Calculated properties

Task: estimate the HISS result for oxygen vacancy containing a single hydrogen atom, low-density amorphous InGaZnO4, 4.75 g/cc (remark: a learned potential made the glass; not checked against measurements).
Answer: site-to-site standard deviation of the H incorporation energy into the vacancy from H2 gas, per H, q = 0 (empty) and q = +1 (filled), EF at the CBM 0.52 eV and site-to-site standard deviation of the H incorporation energy into the vacancy from H2 gas, per H, q = +2 (empty) and q = +1 (filled), EF at the CBM 0.52 eV